First-principles data

Crystal & Space group & System & Functional & Remark & Result \\
\hline
CH3CH(CH3)CH3 adsorbed on Al-terminated γ-TiAl(110) precovered with 4.4 Al(CH3) per nm² & - & cell cross-section 1.37 nm^2 & rev-vdW-DF2 & - & q$_{Bader}$(ads) -0.03 e; adsorption-induced work function shift Δφ -0.05 eV; highest adsorbate normal-mode frequency (harmonic approximation) 3003 cm-1 \\
TS of the protolysis IrH(PF₃)₄(g) + HCl(g) → IrCl(PF₃)₄(g) + H₂(g) & - & singlet reaction channel & ωB97X-D3(BJ) & - & abs(ν$_{imag}$) 602 cm-1; Ir–H bond length (additional bond between the reactants) 1.77 Å; MBO of the extra Ir–H bond between the two reactants 0.27; net Hirshfeld charge on the first reactant moiety 0.14 e \\
gaseous RuO(OH)2 & - & name: dihydroxooxoruthenium & G0W0@ωB97X-D3(BJ)//ωB97X-D3(BJ) & not checked against measurements; a ground state's spin is unsure & binding energy of occupied level 1 counted down from the HOMO, degenerate levels counted once 9.7 eV; binding energy of occupied level 2 counted down from the HOMO, degenerate levels counted once 10.2 eV; binding energy of occupied level 3 counted down from the HOMO, degenerate levels counted once 10.5 eV; binding energy of occupied level 4 counted down from the HOMO, degenerate levels counted once 11.7 eV; binding energy of occupied level 5 counted down from the HOMO, degenerate levels counted once 12.1 eV; binding energy of occupied level 6 counted down from the HOMO, degenerate levels counted once 12.4 eV \\
monoclinic ZrO2 & P21/c & Bi on Zr's site, charge 0, spin 1/2, about C1 symmetry, nucleus: Zr with 7 O at 2.05 to 2.28 Å, 3.95 Å from the atom with the most spin & DD-PBE0 on HSE06 geometries & this charge is never the stable one & quadrupolar coupling constant of ⁹¹Zr -23.5 MHz; Voronoi atomic spin population ρ 0.007 electrons \\
amorphous oxide of Ga and Zn in the atomic ratio 2:1 & - & O atom (bonded to 2 Ga and 1 Zn; 3.33 Å from the defect) at an O vacancy (charge 0; the missing O was bonded to 2 Ga and 1 Zn; nearest metals Ga at 1.4 Å, Ga at 1.7 Å, Zn at 2.1 Å, Ga at 3.5 Å and Ga at 3.8 Å) & LAK on r²SCAN geometries & such values missed their lab check; a learned potential made the glass & ¹⁷O quadrupolar coupling constant C_Q 4.66 MHz \\
Q³ α-cristobalite SiO$_2$(101) surface (4.9 SiOH nm⁻²) & - & band of the Hf-O stretch of O bonded to Hf and Mg (one mode per cell) at the reacting site after the step Mg-O-H* + Hf(NMe2)4 → Mg-O-Hf(NMe2)3* + HNMe2 (earlier: MgCp2 binds at O-H and loses Cp as CpH, then H2O replaces the grafted group's Cp with OH, releasing CpH), supercell cross-section 1.6 nm² & DFT (PBEsol) & the product may have lower forms & mean bond length ⟨r⟩ of the stretching bonds 1.900 Å \\
bixbyite In2O3 & Ia-3 & Mg on In's site next to a vacancy of O, on the In site with 6 O neighbours at a mean 2.19 Å, net spin 1 μB at charge +2 and 0 μB at charge +1, in a metastable form at charge +1 & HISS & the host also self-traps holes; such values missed their lab check & vertical photoionisation energy for hole release from charge state +2 2.23 eV \\
amorphous oxide of Ga and Zn in the atomic ratio 1:2 & - & O atom (bonded to 1 Ga and 2 Zn; 3.32 Å from the defect) at an O vacancy with one H 3.9 Å away (charge -1; as H on metal; the missing O was bonded to 4 Zn; the metals nearest to the vacant site are Zn at 1.6 Å, Zn at 1.8 Å, Zn at 1.9 Å, Zn at 2.1 Å and Zn at 2.9 Å) & HSE06 on r²SCAN geometries & such values missed their lab check; a learned potential made the glass; it may ionize in a larger cell; metals trap two of the electrons, and in HSE06 such forms are almost never as stable as charge +1 & ¹⁷O quadrupolar coupling constant C_Q 5.63 MHz \\
Mo(110) with half a monolayer of O adsorbed at three-fold hollows in a (2×1) pattern & - & C atom (in C2H6In; bonded to 3 H and In; one of 2 alike) of the adsorbed product of the step InMe3 → InMe2* + Me*, coverage 0.89 × 10¹⁴ cm⁻² & RPBE ΔSCF on r²SCAN+rVV10 geometries & not checked against measurements; the product may have lower forms & work-function-corrected C 1s BE shift (adsorbate-free surface Φ added) relative to C coordinated to 3 H and one In in trimethylindium (TMI) vapor -0.24 eV \\
subsurface interstitial H under the Si-terminated ZrSi2(021) surface & - & axes c < a < b, 1.6 H atoms/nm², most stable site up to 2.58 Å deep & rev-vdW-DF2 & - & H vib. freq. (fixed host, min. of 3 modes) 496 cm-1; ν$_{mid}$(H) (middle of 3 modes, fixed host) 1158 cm-1; vibrational wavenumber of H in the frozen host (highest of its three modes) 1246 cm-1 \\
Si(100)-(2×1) slab fully H-capped at the dimers, one H per dimer atom & - & etch step I(g) → I (on its neighbour Si and a further Si), with the surface's Si-Si parted (the first reaction of I• near the Si-Si back bond of (*Si)2(*SiH)SiI), 1.18 nm^2 surface supercell & rev-vdW-DF2//r²SCAN+rVV10 & r2SCAN+rVV10 missed its lab check on barriers; a barrierless path may exist; a lower path may exist; another bond may react more easily; semilocal DFT tends to lower or remove radicals' barriers; the saddle may be that of another motion; without the halogen atom's spin-orbit coupling & energy of the TS referenced to the separated reactants -0.38 eV \\
GaP:Ge (F-43m, N_Ge = 3.9×10²⁰ cm⁻³, 1.56% of Ga sites) & - & neutral dopants on a regular lattice, r2SCAN cell of the dopant-free crystal, SOC off & TASK on r²SCAN geometries & not checked against measurements; its carriers are neither clearly free nor bound & mag. moment/dopant 0.12 Bohr magnetons; Ge local moment 0.02 Bohr magnetons; moment carried by the atoms neighbouring germanium 0.03 Bohr magnetons \\